{"compound": "copper silver oxide (Cu3AgO4)", "space_group": "Fmmm, no. 69", "method": "vdW-DF3-opt1", "calculated energy gap [eV]": 0.00}
{"compound": "barium zirconium nitride (BaZrN2)", "space_group": "R-3m, no. 166", "method": "PET-OMAD-S (machine-learned potential)", "single-crystal elastic constant C44 [GPa]": 77.30, "Poisson's ratio (Voigt–Reuss–Hill average)": 0.240, "aggregate compressional wave velocity V_P [km s⁻¹]": 6.155, "polycrystalline transverse sound velocity [km s⁻¹]": 3.602, "Debye temperature (elastic) [K]": 476.3}
{"compound": "Mn-Fe-Co-Zn compound Mn8FeCoZn2", "space_group": "I4/mmm, no. 139", "method": "PET-OMat-S (machine-learned potential)", "remark": "not the ground state", "VRH shear modulus G [GPa]": 64.49, "polycrystalline Young's modulus (Hill) [GPa]": 161.4, "single-crystal elastic constant C11 [GPa]": 149.1, "single-crystal elastic constant C12 [GPa]": 77.17, "single-crystal elastic constant C13 [GPa]": 90.31, "single-crystal elastic constant C33 [GPa]": 163.5}
{"compound": "hafnium niobium platinum sulfide (HfNbPtS6)", "space_group": "P3m1, no. 156", "system": "+2% uniaxial strain along [11-20]", "method": "rev-vdW-DF2", "density of states within about 0.2 eV of the Fermi energy [states/eV per atom]": 0.294, "strain-induced change in total energy [meV per atom]": 3.323, "uniaxial stress σ (positive in tension) [GPa]": 2.730}
{"compound": "Ba5Bi2OTe", "space_group": "P4/mmm, no. 123", "method": "DFT-PBEsol", "wavenumber of the lowest-lying optical phonon at the Brillouin zone centre (negative if imaginary) [cm^-1]": -61.88}
{"compound": "Y2Se3", "space_group": "P-3m1", "method": "DFT (LDA)", "hole effective mass m_h* harmonically averaged over directions [m0]": 0.247, "median of the energy distribution of optical transitions [eV]": 4.264}
{"compound": "hafnium tin platinum selenide (HfSn2PtSe8)", "space_group": "P2/m, no. 10", "method": "M08-SO", "calculated E_g^dir [eV]": 2.823}
{"compound": "SiGe7", "space_group": "P-4m2", "method": "DFT (r2SCAN)", "average volume per atom [Å³/atom]": 22.4}
{"compound": "NbP6O12", "space_group": "R-3", "system": "+1.2% biaxial strain in the (0001) plane", "method": "r2SCAN-L", "density of states within about 0.4 eV of the Fermi energy [states/eV per atom]": 0.283}
{"compound": "Sr5N2Se2", "space_group": "C2/m, no. 12", "system": "+3% biaxial strain in the (001) plane, other dimensions held", "method": "hybrid DFT (HSE06)", "calculated E_g^dir [eV]": 1.625, "hole effective mass m_h* harmonically averaged over directions [m0]": 1.704, "strain-induced change in total energy [meV per atom]": 17.27, "avg. in-plane stress (+ = tension) [GPa]": 3.312}
{"compound": "iron cobalt nickel boride (Fe2CoNiB4)", "space_group": "Amm2, no. 38", "system": "+1% biaxial strain in the (010) plane", "method": "DFT-PBEsol", "net magnetization [μB per atom]": 0.14}
{"compound": "indium aluminum phosphide (In2Al3P5)", "space_group": "R3m, no. 160", "system": "+1% biaxial strain in the (0001) plane", "method": "GFN1-xTB (tight binding)", "strain-induced change in total energy [meV per atom]": 1.812, "avg. in-plane stress (+ = tension) [GPa]": 1.261}